DFT results

Compound & Symmetry & System & Method & Remark & Result \\
\hline
SSeTi & - & As_{S} in a sheet, As doping level: 25% & GGA-PBEsol & doubtful: the average over energy may be far from the value at the Fermi level itself, and can even change the other way & electronic density of states near the Fermi level (within about 0.4 eV) 0.318 states/eV per atom \\
C₅Si₄Ta & P3m1 & In_{Si} (site 4 of 4), substitution level 1/28 & GGA-PBE & - & electronic density of states near the Fermi level (within about 0.4 eV) 0.198 states/eV per atom \\
1T-PtSe2 & P-3m1 & under +1.6% of biaxial strain in the (0001) plane & PBE+D3(BJ) & - & electronic density of states near the Fermi level (within about 0.4 eV) 0.262 states/eV per atom \\
Co₂FeGaTi₂ & Cmcm & - & LDA & - & electronic density of states near the Fermi level (within about 0.4 eV) 1.225 states/eV per atom; spin polarization around the Fermi energy -18.05 %; largest local spin magnetic moment μ_spin 1.496 Bohr magnetons \\